Within r²SCAN, interstitial As in alpha-Al2O3 (space group R-3c) (charge +3) is found to have an on-site force constant of As (softest direction) of 37.3 eV/Å², an on-site force constant of As (intermediate direction) of 39.5 eV/Å² and an on-site force constant of As (stiffest direction) of 39.5 eV/Å². A Ga atom (bonded to 4 O; to 5 O without the defect; 3.46 Å from the defect) at interstitial H (charge +1; as a hydroxyl; nearest metals Zn at 2.5 Å, In at 2.5 Å, Zn at 2.7 Å, In at 2.8 Å and Ga at 3.5 Å) in In-Ga-Zn oxide (amorphous, 3:1:2 metal atomic ratio) was studied in r²SCAN (remark: such values missed their lab check; a learned potential made the glass; includes a lasting rearrangement of the glass), where its quadrupole coupling C_Q of ⁷¹Ga equals -13.3 MHz and its field-gradient asymmetry η equals 0.23. Within CCSD(T)//ωB97X-D3(BJ), dissociative ionization of gas-phase HfHCl2 by electron impact to give HfCl2⁺ + H + 2e⁻ (remark: not checked against measurements) is found to have a thermochemical threshold energy at 0 K of 10.58 eV. the reaction Al(N(CH3)2)2(iPr-amd)* → Al(N(CH3)2)2* + iPr-amd* on Al/Co-terminated CoAl(110) (iPr-amd: N,N'-diisopropylacetamidinate) was studied in r²SCAN+rVV10//rev-vdW-DF2 (remark: this method puts whole depositions too far uphill; the slab's lower magnetic state isn't used), where its reaction energy (each species adsorbed separately) equals -0.68 eV. Within HSE06 on r²SCAN+rVV10 geometries, zinc blende Zn0.67Mg0.33O with Be on 8.33% of the cation sites (stress-free, one quasi-random Zn28Mg16Be4O48 cell) (remark: this method missed its lab check) is found to have a computed band gap (counting any defect levels) of 3.47 eV. Within LDA on r²SCAN+rVV10 geometries, a substrate-free HfO2 film with a thickness of 16 cation layers, cut parallel to the (011) plane of the polar Pca21 crystal (polar axis: c, adsorbates: none, face labels: as-cut polarization) (remark: not checked against measurements) is found to have an energy of the crystal that it was cut from relative to the bulk monoclinic (P21/c) phase of 48.6 meV per cation. an isolated pair of neutral Be and Tl atoms (lowest electronic state found, the interaction energy over the bare nuclei's repulsion) was studied in scalar-relativistic r²SCAN (remark: not checked against measurements), where its screening function (0.45 Å apart) equals 0.0714, its screening function (0.5 Å apart) equals 0.0589 and its screening function (0.6 Å apart) equals 0.0415. an isolated Cu adatom on a pseudomorphic Co monolayer on Ru(0001) was studied in RPBE (remark: not checked against measurements; the program warned about an electronic state; the added element's arrangement is assumed), where its hopping diffusion barrier in the easiest direction equals 0.078 eV.